First-principles data

Q: What does r2SCAN+D3 give for orthorhombic Cs2CdGe3S8 (space group P212121)?
A: The E_f is -0.84 eV atom⁻¹.